{"compound": "WRuO₄", "space_group": "Pmmm", "method": "GGA-PBE", "remark": "doubtful: the average over energy may be far from the value at the Fermi level itself, and can even change the other way", "electronic DOS in a window of about ±0.4 eV centered on the Fermi energy [states/eV per atom]": 0.500}
{"compound": "SiGe", "space_group": "I4̄m2", "system": "+3% uniaxial strain parallel to [110]", "method": "Tersoff (force field)", "volume per atom [Å³ per atom]": 21.5}
{"compound": "CsP₄F₁₃", "space_group": "I4̄", "system": "under uniaxial strain of -2.25% in the [001] direction, other dimensions fixed", "method": "HSE06@PBE", "computed bandgap [eV]": 6.26}
{"compound": "Ga₆Sb₅As", "space_group": "P3m1", "method": "PBE0", "remark": "doubtful: the step to a band edge, which was taken from another method's bands, may not hold here", "computed bandgap [eV]": 0.70}
{"compound": "Na₃F₂Cl", "space_group": "C2/m", "method": "GGA-PBEsol", "mass per unit volume [g cm⁻³]": 2.519, "avg. NN distance r_NN [angstrom]": 2.375, "a [angstrom]": 6.165, "unit cell dimension b [angstrom]": 10.68, "lattice constant c [angstrom]": 6.053, "β (conventional cell) [°]": 109.5}
{"compound": "CuCrO₂ (copper(I) chromite)", "space_group": "C2/m", "system": "+2.4% uniaxial strain parallel to [001]", "method": "LDA+U", "magnetic moment per atom [μ_B/atom]": 0.00}
{"compound": "InB₅N₆", "space_group": "Cm", "method": "LDA", "effective mass of electrons [m₀]": 0.69}
{"compound": "FePd9", "space_group": "P-6m2", "method": "EAM (force field)", "wavenumber of the lowest-lying optical phonon at the Brillouin zone centre (negative if imaginary) [1/cm]": 25.37}
{"compound": "VSnS₂Se₂", "space_group": "P3m1", "method": "r2SCAN+rVV10", "magnetic moment per atom [μ_B/atom]": 0.17}
{"compound": "NbW", "space_group": "Cmmm", "system": "under uniaxial strain of +1.5% in the [010] direction, other dimensions fixed", "method": "PET-OMat-S (machine-learned potential)", "wavenumber of the lowest-lying optical phonon at the Brillouin zone centre (negative if imaginary) [1/cm]": 153.2}
{"compound": "GeSi₂N₄", "space_group": "Cc", "system": "ε_biax = -3% in the (001) plane, all other strains zero", "method": "GGA-PBE", "remark": "doubtful", "orientationally averaged effective hole mass (harmonic average) [m₀]": 1.293}
{"compound": "NbMoN₂", "space_group": "P3̄m1", "system": "at 5 gigapascals", "method": "SCAN", "volume per atom [Å³ per atom]": 10.2}
{"compound": "Pb₂SeTe", "space_group": "R3̄m", "method": "PET-MAD-S 1.6 (machine-learned potential)", "wavenumber of the lowest-lying optical phonon at the Brillouin zone centre (negative if imaginary) [1/cm]": 34.83}
{"compound": "ScInGa₂O₆", "space_group": "P3̄m1", "method": "GGA-PBEsol", "remark": "without LO-TO splitting", "highest optical phonon frequency at Γ [1/cm]": 664}
{"compound": "SnSb₂S₂Te₂", "space_group": "I4̄m2", "method": "LDA", "remark": "doubtful", "electronic DOS in a window of about ±0.2 eV centered on the Fermi energy [states/eV per atom]": 0.373}
{"compound": "LiSiNO", "space_group": "Pca2₁", "system": "-2.4% uniaxial strain parallel to [010]", "method": "r2SCAN+D3(BJ)-ATM", "effective mass of electrons [m₀]": 0.50}
{"compound": "In₂AlN₃", "space_group": "I4̄m2", "method": "PBE+D3", "G_H [GPa]": 62.41, "VRH Young's modulus [GPa]": 163.3, "elastic constant C11 [GPa]": 249.0, "elastic constant C12 [GPa]": 57.78, "elastic constant C13 [GPa]": 119.7}
{"compound": "CsCl-type lithium auride", "space_group": "Pm3̄m", "method": "RPBE", "volume per atom [Å³ per atom]": 16.1}
{"compound": "Pb₂ZrNbO₆", "space_group": "R3m", "method": "GGA-PBE", "remark": "doubtful: it includes the strain energy of another functional's geometry", "formation energy per atom [eV atom⁻¹]": -2.19}
{"compound": "KNbO3", "space_group": "Amm2", "system": "+0.75% shear strain between [100] and [010]", "method": "GGA-PBE", "computed E_g (direct) [eV]": 3.032}
{"compound": "VS", "space_group": "Pnma", "method": "revPBE", "electronic DOS in a window of about ±0.4 eV centered on the Fermi energy [states/eV per atom]": 0.882}
{"compound": "HfTaNbC₃", "space_group": "I4mm", "method": "SCAN", "electronic DOS in a window of about ±0.2 eV centered on the Fermi energy [states/eV per atom]": 0.296}
{"compound": "HfZr₂TiN₄", "space_group": "P2/m", "system": "+1.2% isotropic strain within the (001) plane", "method": "GGA-PBEsol", "computed bandgap [eV]": 0.00}
{"compound": "ZrSiC2", "space_group": "P63mc", "system": "-2% biaxial strain in the (0001) plane", "method": "GGA-PBEsol", "effective mass of electrons [m₀]": 0.43}